Calculated properties

Compound & Symmetry & Theory & Mixing enthalpy with respect to P3m1 CdMgSSe and P3m1 CdHgSSe [meV per atom] \\
\hline
Cd$_4$MgHg$_3$S$_4$Se$_4$ & P3m1 & GGA-PBEsol & 1.944 \\